compound & space group & system & expt. & method & remark & result \\
\hline
SiSe2 & I4/mcm & - & - & r²SCAN+D3(BJ) & - & calculated lowest direct band-gap energy E$_{dir}$ 1.947 eV \\
Al$_6$AsP$_3$Sb$_2$ & P3m1 & lattice fixed to that of Ga$_6$P$_3$AsSb$_2$ & - & GGA-PBEsol & doubtful: the gap is so narrow that the bands may be crossed or inverted & calculated lowest direct band-gap energy E$_{dir}$ 0.542 eV \\
Li$_7$O$_6$Ta & R3 & +4.5% shear, axes [11$\bar{2}$0] and [1$\bar{1}$00] & - & DD-r²SCANH & - & calculated lowest direct band-gap energy E$_{dir}$ 7.781 eV \\
LuHI2 & P63/mmc & +0.8% uniaxial strain along [11-20] & - & r²SCAN+D3(BJ) & - & calculated lowest direct band-gap energy E$_{dir}$ 3.541 eV \\
chlorine azide & Cmc2$_1$ & - & - & DD-r²SCANH & - & calculated lowest direct band-gap energy E$_{dir}$ 6.049 eV \\
CdGa$_4$P$_4$S & R3m & under biaxial strain of +0.75% in the (10$\bar{1}$0) plane & - & HSE & - & calculated lowest direct band-gap energy E$_{dir}$ 2.290 eV; energy relative to the unstrained structure 1.016 meV/atom; direction-averaged in-plane stress σ$_{ip}$ (positive for tension) 1.251 GPa \\
As2Se3S & Cm & on the lattice of Sb2Se3S & - & DFT-LDA & - & calculated lowest direct band-gap energy E$_{dir}$ 0.615 eV \\
F$_4$O$_2$TeTl$_2$ & I4/m & - & - & HSE & - & calculated lowest direct band-gap energy E$_{dir}$ 4.337 eV; elastic tensor component C$_{11}$ 20.98 GPa; elastic tensor component C$_{12}$ 13.89 GPa; elastic tensor component C$_{13}$ 13.62 GPa; elastic tensor component C$_{33}$ 31.07 GPa; elastic tensor component C$_{44}$ -25.82 GPa \\
4H-zinc sulfide & - & - & band gap 3.85 eV (4H) & PBE0 & - & calculated lowest direct band-gap energy E$_{dir}$ 3.932 eV \\
CdO$_2$S$_{12}$Si$_4$Sr$_4$Zn & P$\bar{4}$ & - & - & RS-DDH & - & calculated lowest direct band-gap energy E$_{dir}$ 5.165 eV \\
CsNaZnS2 & C2/c & +3% uniaxial strain along [100] & - & HSE & - & calculated lowest direct band-gap energy E$_{dir}$ 3.531 eV; hole effective mass m$_h$* harmonically averaged over directions 1.016 m_0; energy relative to the unstrained structure 1.131 meV/atom; uniaxial stress (+ tensile, − compressive) 0.506 GPa \\
Ge$_6$Se$_8$Sn & R$\bar{3}$ & - & - & B3PW91 & - & calculated lowest direct band-gap energy E$_{dir}$ 1.332 eV \\
Ca$_3$O$_9$Sc$_4$ & R3 & - & - & GGA-PBEsol & - & calculated lowest direct band-gap energy E$_{dir}$ 4.030 eV \\
Al$_8$AsN$_7$ & Fmm2 & - & - & evGW0@r²SCAN & - & calculated lowest direct band-gap energy E$_{dir}$ 2.285 eV \\
Cd$_2$InLiSe$_4$ & I$\bar{4}$2m & under biaxial strain of -3% in the (001) plane & - & PBE0 & - & calculated lowest direct band-gap energy E$_{dir}$ 2.633 eV \\
magnesium aluminate spinel & Fd$\bar{3}$m & +1.5% [111] uniaxial strain, lateral dimensions fixed & - & HSE & - & calculated lowest direct band-gap energy E$_{dir}$ 7.016 eV; median optical excitation energy 14.94 eV; energy relative to the unstrained structure 2.498 meV/atom; uniaxial stress (+ tensile, − compressive) 6.022 GPa \\
C9Fe3O9Te2 & P-1 & - & - & r²SCAN+rVV10+SOC & - & calculated lowest direct band-gap energy E$_{dir}$ 2.025 eV \\
ScAl3N4 & R3m & -0.75% biaxial strain in the (11-20) plane & - & DD-r²SCANH & - & calculated lowest direct band-gap energy E$_{dir}$ 5.099 eV \\
dimagnesium carbide & Fm$\bar{3}$m & uniaxially strained by +2% along [111] & - & AM05 & - & calculated lowest direct band-gap energy E$_{dir}$ 1.416 eV \\
chlorine & P2$_1$/c & - & - & QSGW & - & calculated lowest direct band-gap energy E$_{dir}$ 6.383 eV \\
bismuth sulfide & P2$_1$/m & lattice fixed to that of Bi$_2$Se$_3$ & Bi2S3 (Pnma): smallest direct gap 1.7 eV (electrodeposited film) & r²SCAN & - & calculated lowest direct band-gap energy E$_{dir}$ 1.608 eV \\
Br$_6$PdTe$_2$ & P$\bar{1}$ & at 2 gigapascals & - & DFT-LDA & - & calculated lowest direct band-gap energy E$_{dir}$ 1.103 eV \\
C$_{12}$H$_{12}$N$_2$S$_2$ & P$\bar{1}$ & at 3 gigapascals & - & DFT-LDA & - & calculated lowest direct band-gap energy E$_{dir}$ 2.284 eV \\
GeHfN$_2$O & Cc & -1.5% (001) biaxial strain, out-of-plane dimension fixed & - & DFT-LDA & - & calculated lowest direct band-gap energy E$_{dir}$ 3.455 eV \\